{"formula": "clean InP (110)", "case": "reaction Sb (adatom) + P (top layer) → Sb (top layer) + P (adatom) (an adatom's exchange into the top layer), 1.47 nm² cell", "xc": "transition-state theory on RPBE//r2SCAN+rVV10", "remark": "not checked against measurements", "log10 of the rate constant in s⁻¹ at 400 °C": 5.9, "log10 of the rate constant in s⁻¹ at 550 °C": 7.2, "log10 of the rate constant in s⁻¹ at 700 °C": 8.1}
{"formula": "W at the coincidence interface of Ir(111) with Ta-terminated WC-type TaN(0001)", "case": "one solute atom per 1.02 nm², matched at 16:13 surface cells, rotated by 13.9°, TaN strained by 2.7% and 2.7%", "xc": "RPBE", "remark": "the same calculation in r2SCAN missed its lab check; an idealized interface, with no sites tried inside the TaN; the conductor would break within itself first", "ΔW_sep per solute atom (Rice-Wang), solute on the TaN fracture surface, negative for embrittlement [eV]": 2.32}
{"formula": "oxygen vacancy with incorporated hydrogen near the interface between amorphous Al2O3 and the amorphous SiO2 beneath it", "case": "1.2 Å into the amorphous Al2O3 from interface 2", "xc": "DFT-HSE06", "remark": "one site in one model; the passivant doesn't stay bonded at the defect; this method missed its lab check", "A_iso(29Si) of the atom with the highest spin population, q = +2 [MHz]": -1435.8}
{"formula": "Ir(C2H4)2Cp adsorbed on Ir(111) precovered with 1.2 (Cp) per nm²", "case": "1.61 nm² cell", "xc": "rev-vdW-DF2", "remark": "this method missed its lab check on clean surfaces", "formation energy (against Ir(C2H4)2Cp(g)) [eV]": -0.84}
{"formula": "ordered Hf0.5Zr0.5O2", "sg": "Pc", "case": "H interstitial defect neighboring Ga substituting for Hf (H_i–Ga_Hf), polar orthorhombic phase, Hf and Zr in alternate (001) planes, charge -1, spin 1/2, about C1 symmetry, nucleus: O with 1 Ga at 1.99 Å, 2 Zr at 2.17 to 2.21 Å and 1 Hf at 2.23 Å, 1.99 Å from the atom with the most spin", "xc": "DD-PBE0 on HSE06 geometries", "remark": "this charge is never the stable one; the sign means little, as η is near 1", "¹⁷O NQCC [MHz]": -1.45}
{"formula": "3C-gallium monophosphide", "case": "Si substituting for Ga neighboring Si substituting for Ga (SiGa–SiGa), charge +1, C2v symmetry, local vibrational mode: the 6th highest of 6, mostly of atoms other than the defect's Si and Si, in a phonon gap", "xc": "DFT-r2SCAN", "remark": "its lab check passed, but had no case like this; a nearby empty level may soften the modes too much", "harmonic frequency shift Δω of the defect with a ³⁰Si–³⁰Si pair relative to ²⁸Si–²⁸Si [cm^-1]": -0.6}
{"formula": "clean (101) facet of anatase TiO2", "case": "reaction Ti(OiPr)4 → Ti(OiPr)3* + OiPr* (dissociative adsorption), 1.16 nm² cell", "xc": "HSE06-D3(BJ)//r2SCAN+rVV10", "remark": "not checked against measurements", "energy of adsorption before reaction, with negative values for bound states [eV]": -2.75, "E_rxn (product vs. separated reactants) [eV]": -2.99, "product energy referenced to the separated reactants, at the energetically preferred site found [eV]": -3.29}
{"formula": "surface reaction Si3H8_ad → SiH3SiH2SiH2_ad + H_ad on Si-terminated MoSi2(112) (tetragonal phase) in the presence of 6.5 coadsorbed Br per nm²", "case": "1.24 nm² cell", "xc": "RPBE//rev-vdW-DF2", "remark": "the surface itself rearranges; the layer has a lower arrangement that the search missed; the layer rearranges into a higher form than its reference, and a lower one may exist; the reactant is unbound in this method, so this means little", "Ea from the adsorbed reactant [eV]": 1.79}
{"formula": "a-GaZnO (Ga:Zn = 1:2)", "case": "Zn atom (bonded to 3 O and 2 H; to 4 O without the defect; 1.70 Å from the defect) at an O vacancy holding two H (charge 0; as two H on metals; the missing O was bonded to 2 Ga and 1 Zn; nearest metals Zn at 1.7 Å, Ga at 2.3 Å, Ga at 2.3 Å, Zn at 3.4 Å and Ga at 3.4 Å)", "xc": "DFT-r2SCAN", "remark": "such values missed their lab check; a learned potential made the glass", "⁶⁷Zn quadrupolar coupling constant C_Q [MHz]": 11.9, "quadrupole asymmetry parameter η": 0.58}
{"formula": "non-crystalline In–Ga–Zn oxide with [In]:[Ga]:[Zn] = 1:2:1", "case": "O atom (bonded to 1 Ga and 2 Zn; to 1 In, 1 Ga and 2 Zn without the defect; 2.48 Å from the defect) at an O vacancy (charge +2; the missing O was bonded to 2 In, 1 Ga and 1 Zn; nearest metals Ga at 2.1 Å, In at 2.3 Å, Zn at 2.6 Å, In at 3.1 Å and Zn at 3.3 Å)", "xc": "DFT-r2SCAN", "remark": "such values missed their lab check; a learned potential made the glass", "oxygen-17 quadrupolar coupling C_Q [MHz]": 3.65, "quadrupole asymmetry parameter η": 0.88}
{"formula": "reaction Ti(cyclo[CCHCHCHCH])(CH3)2(Cp)* → Ti(CH3)2(Cp)* + cyclo[CCHCHCHCH]* on Si/Ti-terminated Ti5Si3(0001)", "xc": "harmonic transition-state theory on optB88-vdW//rev-vdW-DF2", "remark": "the same calculation in rev-vdW-DF2 missed its lab check on barriers; the program warned about an electronic state", "log10 of the reverse rate constant in s⁻¹ at 300 °C, per site at unit coverages": -13.0}
{"formula": "ZB gallium monoarsenide", "case": "Ta interstitial defect (Ta_i), charge +2, 3 unpaired electrons, no free-carrier scattering, 1e20 defects/cm³, 300 K, relaxation-time approximation", "xc": "PBEsol (partly with r2SCAN force constants) + T-matrix and Boltzmann transport", "remark": "the same calculation in r2SCAN missed its lab check on dopants that give free carriers; the defect's scattering is probably a little low; leaves out scattering by the defect's spin or reorientation", "frequency below which phonons contribute 50% of κL [THz]": 1.2, "phonon MFP at 50% thermal conductivity accumulation [nm]": 200}
{"formula": "RuTi intermetallic", "sg": "Pm-3m", "case": "Pd diffusing by the vacancy mechanism, on Ti's site, paired with a vacancy of Ti", "xc": "DFT-r2SCAN", "net atomic charge of Pd from Bader analysis, lowest-energy state [e]": -0.60, "magnetic moment of Pd in the lowest-energy state [Bohr magnetons]": 0, "ground-state relaxation volume [Å^3]": -6.7, "nearest palladium-ruthenium separation in the lowest-energy state [Å]": 2.70, "nearest palladium-titanium separation in the lowest-energy state [Å]": 2.92}
{"formula": "aqueous HO2⁻ etch step that breaks the Si-N bond of the SiCN model cluster Si(CH3)2(NH2)-NHSiH3 but not the etchant's O-O bond", "case": "3 further explicit waters, etchant at 1 mol/L, an alternative to the lowest path found, associative path", "xc": "LC-ωPBE-D3(BJ)/SMD//B3LYP-D4", "remark": "this method missed its lab check; ωB97M-V's Si-N barriers are far below those from measured etch rates", "Gibbs free energy of activation ΔG‡ at 25 °C for the greatest climb from the reactants or any previously reached minimum [kJ/mol]": 84.6}
{"formula": "pristine monoclinic ZrO2(-111)", "case": "N atom (bonded to 2 C and Hf) of intact adsorbed HfCp(NMe2)3, coverage 0.75 per nm²", "xc": "PBEsol ΔSCF on r2SCAN+rVV10 geometries", "remark": "not checked against measurements", "nitrogen 1s core-electron binding-energy shift relative to N bonded to 2 C and Hf in gaseous HfCp(NMe2)3, averaged over 3 such atoms [eV]": -0.36}
{"formula": "α-cristobalite SiO2(101) slab bearing 4.9 single silanols (≡Si-OH) per square nanometer of surface", "case": "band of the symmetric C-H stretch of CH3 bonded to Ga (2 modes per cell) at the reacting site after the step O-SiMe3* + GaMe3 → O-GaMe2* + SiMe4 (earlier: SiMe3(NMe2) binds at O-H and loses NMe2 as HNMe2), 1.6 nm² cell", "xc": "DFT-PBEsol", "remark": "not checked against measurements; the product may have lower forms", "IIR per cell (E ⊥ surface) [km/mol]": 1.9}